First-principles data

crystal; space group; case; theory; remark; result
cubic K2ScRuO6; Fm-3m; neutral O vacancy, 40 atoms/cell; DFT (PBEsol); -; mean density of states in a window of roughly ±0.4 eV centred on E_F 0.455 states/eV per atom
NbIr; P4/mmm; -; r²SCAN+SOC; -; mean density of states in a window of roughly ±0.4 eV centred on E_F 0.820 states/eV per atom
Sc2Ge3S3Te3; R3m; -; SOGGA; -; mean density of states in a window of roughly ±0.4 eV centred on E_F 0.260 states/eV per atom
Fe3Ir; -; (100) surface slab, t_film ≈ 8 Å, surface ∥ parent {0001}_hex; DFT (r2SCAN); -; "mean density of states in a window of roughly ±0.2 eV centred on E_F 1.225 states/eV per atom; DOS spin polarization near E_F -41.36 %; max. atomic spin moment m_s 2.967 Bohr magnetons"
C40 chromium disilicide; P6_222; Pd-for-Si substitution, substitution level 1/18; r²SCAN+rVV10; doubtful: it includes the strain energy of another functional's geometry; ΔE_sub 1.61 eV
monoclinic Co2Pt3Ni4(100) slab; C2/m; 10.4 Å thick film; DFT (r2SCAN); -; "mean density of states in a window of roughly ±0.2 eV centred on E_F 0.827 states/eV per atom; DOS spin polarization near E_F -67.14 %; max. atomic spin moment m_s 2.227 Bohr magnetons"
In4BiSb3S8; R-3m; -; BEEF-vdW; -; calculated bandgap energy 0.00 eV
rhombohedral ordered Ba3Mo0.5W0.5O6; R-3; -; DFT (PBEsol); doubtful; harmonic average of the effective mass of holes over crystal directions 3.950 m₀
monoclinic Sc5Si6; P2/m; Zr-for-Sc substitution (site 2 of 3), substitution level 1/20; hybrid DFT (HSE06); -; mean density of states in a window of roughly ±0.4 eV centred on E_F 0.326 states/eV per atom
RbLiCl2; Cmcm; (100) surface, 10.2 Å film; HSEsol; -; IP 7.20 eV
orthorhombic LaPt2Ge(100) slab; Pnma; 7.6 Å thick film; DFT (r2SCAN); -; work function Φ 4.56 eV
HfTaS2Se2; -; sheet; HISS; doubtful: a missing or small moment may come from starting with too little spin, or none; calculated occupied-unoccupied gap 0.000 eV